Task: estimate the r2SCAN+rVV10//rev-vdW-DF2 result for CH3C(a) → CH3(a) + C(a) on the tungsten (110) surface (remark: not checked against measurements).
Answer: reaction energy with each species adsorbed separately -0.14 eV

Q: What does r2SCAN+rVV10 with HSE06 band edges give for the Au_Zn defect in cubic TeZn (with chemical potentials relative to the elements of 0 eV for Au and 0 eV for Zn) (remark: not checked against measurements)?
A: The defect formation energy of the 0 charge state for EF at the valence band edge is 2.06 eV, the defect formation energy of the -1 charge state for EF at the valence band edge is 2.37 eV and the formation energy ΔEf with the Fermi level at the center of the bandgap is 1.21 eV.

Task: estimate the harmonic transition-state theory on rev-vdW-DF2 result for the surface reaction CCCC_ads → CCC_ads + C_ads on Si-terminated MoSi2(112) in the tetragonal phase (remark: this method missed its lab check on barriers).
Answer: 200 °C forward rate constant, log10(k/s⁻¹) -4.9, 300 °C forward rate constant, log10(k/s⁻¹) -1.6 and 400 °C forward rate constant, log10(k/s⁻¹) 0.7

Q: What does r2SCAN on HSE06 geometries give for the Al_Si defect in sinoite (N2OSi2) (charge +1, spin 1, about C1 symmetry, nucleus: N with 2 Si at 1.76 to 1.77 Å and 1 Al at 1.90 Å, with the most spin, mean of 2 alike) (remark: in a test radical the isotropic part was over 25% off the all-electron value)?
A: The isotropic ¹⁴N hfcc is 18.8 MHz and the axial part b of the ¹⁴N hyperfine interaction (A∥ = a_iso + 2b) is 15.3 MHz.

Task: estimate the PBE0-D3(BJ)//ωB97X-D3(BJ) result for the gas-phase dissociative ionization e⁻ + GaMe2(NH2) → GaMe(NH2) + CH3⁺ + 2 e⁻ (remark: not checked against measurements).
Answer: thermodynamic threshold energy at 0 K 13.17 eV

Q: What does RPBE//r2SCAN+rVV10 give for H2 adsorbed on a full inhibitor layer of methoxytrimethylsilane (bound by SiMe3(OMe) → SiC4H11O* + ½ H2; 2.6 per nm²) on Mo (110), bare (1.54 nm² cell) (remark: r2SCAN+rVV10 missed its lab check on layers' densities and losses; the adsorbed molecule has a nearly broken bond)?
A: The molecular adsorption energy (negative if bound) is -0.09 eV.

Q: What does LAK on r2SCAN geometries give for an O atom (of a hydroxyl; neighbours Ga at 1.92 Å (which has 4 O), Ga at 2.17 Å (4 O); H at 0.974 Å; 0.97 Å from the defect) at interstitial H (charge -1; as a hydroxyl; nearest metals Ga at 2.3 Å, Zn at 2.4 Å, Ga at 2.5 Å, Ga at 2.6 Å and Ga at 2.7 Å) in amorphous Ga-Zn oxide (Ga:Zn = 5:1) (remark: such values missed their lab check; a learned potential made the glass; metals trap two of the electrons, and in HSE06 such forms are almost never as stable as charge +1; includes a lasting rearrangement of the glass; the sign means little, as η is near 1)?
A: The oxygen-17 quadrupolar coupling C_Q is -6.55 MHz and the η (EFG) is 0.90.

Task: estimate the PBE0-D3(BJ) result for gaseous RuO4.
Answer: electric dipole moment 0.00 D, highest occupied molecular orbital (HOMO) energy -10.47 eV, theoretical ΔE_HOMO-LUMO 5.45 eV, zero-point vibrational energy (ZPVE) 35.1 kJ mol⁻¹, standard molar entropy at 298 K 285 J/(mol K) and harmonic frequency of the strongest IR band 1017 cm⁻¹